First-principles data

compound	system	method	remark	lower limit of log10 of the uptake rate on Si3N4 over that on SiO2 at 250 °C	lower limit of log10 of the uptake rate on Si3N4 over that on SiO2 at 350 °C	upper bound on log10(r_Si3N4/r_SiO2) at 250 °C	upper bound on log10(r_Si3N4/r_SiO2) at 350 °C
amorphous Si3N4 with 4.3 NH2/nm² and 4.3 NH/nm² vs amorphous SiO2 with 4.1 OH/nm²	initial uptake of tricarbonyl(trimethylenemethane)ruthenium after the inhibitor acetylacetone (enol) (100 Pa; a layer with a one-molecule gap in each cell wherever it stays), precursor supplied at 10 Pa	transition-state theory on optB88-vdW//r2SCAN+rVV10 (no better than guessing on published processes)	r2SCAN+rVV10 missed its lab check on sticking probabilities; first steps on ideal surfaces, not a film's selectivity; one patch of a glass that a learned potential made; the limits are for a further step that takes 1 s or no time; the reference surface relaxed to a lower form; the slab has a lower form; this approach missed its lab check on selectivity	-9.4	-7.6	-7.2	-3.7